{"formula": "CaInSe₂", "sg": "No. 123", "xc": "PBEsol", "B0 [GPa]": 55}
{"formula": "Sc4Mo2AsTe", "sg": "Cmmm", "xc": "HISS", "lowest optical phonon frequency at Γ (imaginary shown as negative) [cm^-1]": -148.3}
{"formula": "In4N2PAs", "sg": "Pm", "xc": "PET-OMAD-S (machine-learned potential)", "lowest optical phonon frequency at Γ (imaginary shown as negative) [cm^-1]": 41.02}
{"formula": "Ta₈Ni₃C", "sg": "No. 89", "case": "fixed Ta₈Si₃C cell", "xc": "PBEsol", "remark": "without LO-TO splitting", "maximum zone-center phonon frequency (no LO-TO splitting) [cm^-1]": 342}
{"formula": "Ca₂Au₃Ga", "sg": "No. 25", "xc": "HSE06", "E_f [eV/atom]": -0.67}
{"formula": "InAl2N3", "sg": "I-4m2", "case": "at 20 GPa", "xc": "r2SCAN", "remark": "without LO-TO splitting", "maximum zone-center phonon frequency (no LO-TO splitting) [cm^-1]": 816}
{"formula": "monocalcium aluminate", "sg": "No. 11", "xc": "M05", "theoretical Eg^dir [eV]": 7.981}
{"formula": "ordered K₁.₅Rb₀.₅AgSb", "sg": "No. 6", "xc": "r2SCAN", "ρ [g/cm3]": 3.900, "avg. NN distance rNN [Å]": 3.155, "a [Å]": 6.625, "cell length b [Å]": 6.327, "c-axis lattice parameter [Å]": 6.918, "angle between the a and c axes of the conventional cell [deg]": 103.6}
{"formula": "ZnAsS₃", "sg": "No. 12", "xc": "LDA", "lowest optical phonon frequency at Γ (imaginary shown as negative) [cm^-1]": 24.95}
{"formula": "Ca₄BiS₂Br", "sg": "No. 139", "xc": "LDA", "harmonic mean of the directional hole effective masses [m₀]": 0.362}
{"formula": "ordered In₀.₂₅Ga₀.₂₅Al₀.₅P", "sg": "No. 111", "case": "ε_[001] = +2.4%, uniaxial", "xc": "PBEsol", "E(ε) − E(0) [meV atom⁻¹]": 2.987, "axial stress under uniaxial loading (tensile positive) [GPa]": 1.913}
{"formula": "BaSiS₃", "sg": "No. 12", "xc": "GLLB-SC", "harmonic mean of the directional hole effective masses [m₀]": 1.699}
{"formula": "Al₄GeO₈", "sg": "No. 12", "xc": "r2SCAN", "average ε∞": 3.027, "static refractive index n(0) averaged over directions": 1.740}
{"formula": "Sc6CuP2", "sg": "P-62m", "xc": "HSE06", "near-Fermi-level density of states (DOS, window half-width ≈ 0.2 eV) [states/eV per atom]": 0.439, "spin polarisation near the Fermi level [%]": 55.84, "Voigt–Reuss–Hill shear modulus [GPa]": 54.05, "VRH-averaged elastic modulus E [GPa]": 134.5, "elastic modulus C11 [GPa]": 165.8, "elastic modulus C12 [GPa]": 54.57}
{"formula": "La₂IrCuC", "sg": "No. 123", "xc": "PBEsol", "theoretical band gap [eV]": 0.00}
{"formula": "SrCa₂Te₃", "sg": "No. 164", "xc": "PBEsol", "conduction-band effective mass [m₀]": 0.33}